With optB88-vdW//rev-vdW-DF2, we obtain for the dissociation of adsorbed SiH2F into adsorbed SiH2 and F on Mo(111) (remark: not checked against measurements) an energy of reaction with all species adsorbed separately of -0.17 eV.
Calculations on the reaction CH3CH(CH2)NCHCNC(CH2)CH3* → CH3CH(CH2)NCHCNC(CH2)CH2* + H* on Ni-terminated δ-Ni2Si(100) (axes b < a < c) with rev-vdW-DF2 (remark: not checked against measurements) yield an energy of reaction with all species adsorbed separately of 0.32 eV.
Calculations on the dissociation of adsorbed CHCHCO into adsorbed CHCHC and O on Rh(211) with RPBE//rev-vdW-DF2 (remark: not checked against measurements) yield an energy of reaction with all species adsorbed separately of -0.44 eV.
Calculations on the reaction SiHCl(g) → SiHCl* (addition to dangling bonds; the Si atom bridges the two sites) at the two atoms of one dimer (bare Ge and bare Ge) on clean Si(001)-2x1 (2.36 nm² slab cell) with r2SCAN+rVV10 (remark: not checked against measurements) yield an overall reaction energy, from the separated reactants to the product of -2.81 eV.
With r2SCAN+rVV10//rev-vdW-DF2, we obtain for the dissociation of MoO2(HBr)(NH2)* into MoO2(NH2)* and HBr* on Mo/N-terminated β-Mo2N(001) (remark: this method puts whole depositions too far uphill) an energy of reaction with all species adsorbed separately of -0.07 eV.
Calculations on cleavage of chlorine from surface-bound SiCl3OCH3, with SiCl2OCH3 and Cl both staying adsorbed, on NbSi2(10-12) terminated by silicon with RPBE//rev-vdW-DF2 (remark: not checked against measurements) yield an energy of reaction with all species adsorbed separately of -0.93 eV.
Calculations on the reaction O-H* + HfCp(NMe2)3 → O-Hf(C5H5)(NMe2)2* + HNMe2 (HfCp(NMe2)3 = (cyclopentadienyl)tris(dimethylamido)hafnium) at a full inhibitor layer of benzotriazole (bound by benzotriazole + OH* → C6H4N3* + H2O; 2.1 per nm²) on amorphous SiO2 surface with an OH density of 4.1 nm⁻² (lateral cell area: 1.45 nm²) with r2SCAN+rVV10 (remark: not checked against measurements; one patch of a glass that a learned potential made; the slab has a lower form) yield a ΔE_rxn (separated reactants → adsorbed products) of -1.78 eV and a reaction energy from the separated reactants to the separated products of -1.38 eV.
Calculations on scission of SiHCl2* into SiHCl* and Cl* on Si-terminated MnP-type RhSi(011) (cell axes ordered b < a < c) with rev-vdW-DF2 (remark: not checked against measurements) yield an energy of reaction with all species adsorbed separately of -0.26 eV.